DFT results

Task: estimate the MACE-MPA-0 (machine-learned potential) result for a (11-20)-oriented surface of Ni-Au-Sn compound NiAuSn2 (P-3m1) (8.3 Å thick film).
Answer: surface energy σ 0.78 J m⁻²

Q: What does DFT-PBE give for a (11-20)-oriented surface of rhombohedral GeSe (R3m) (3.9 Å thick film) (remark: doubtful: it includes the strain energy of another functional's geometry)?
A: The surface energy σ is 0.24 J m⁻².

Task: estimate the rev-vdW-DF2 result for a (100)-oriented surface of NbP2 (niobium phosphide) (C2/m) (11.6 Å thick film).
Answer: surface energy σ 2.47 J m⁻²

Task: estimate the DFT-r2SCAN result for a (010)-oriented surface of CrTiZrN3 (chromium titanium zirconium nitride) (Imm2) (8.8 Å thick film) (remark: doubtful: it includes the strain energy of another functional's geometry).
Answer: surface energy σ 1.26 J m⁻²

Q: What does MACE-MPA-0 (machine-learned potential) give for the (110) surface of CsCl-type LiHg (Pm-3m) (11.5 Å film)?
A: The surface energy σ is 0.51 J m⁻².

Q: What does DFT (LDA) give for a (100)-oriented surface of TaAs (tantalum arsenide) (I41md) (5.1 Å thick film)?
A: The surface energy σ is 2.74 J m⁻².

Task: estimate the r2SCAN+D4 result for a (001)-oriented surface of orthorhombic perovskite BaCeO3 (Pnma) (12.4 Å thick film) (remark: doubtful: it includes the strain energy of another functional's geometry).
Answer: surface energy σ 1.03 J m⁻²

Task: estimate the DFT-r2SCAN result for the (10-10) surface of Al2Cu (P-3m1) (12.3 Å film) (remark: doubtful: it includes the strain energy of another functional's geometry).
Answer: surface energy σ 1.21 J m⁻²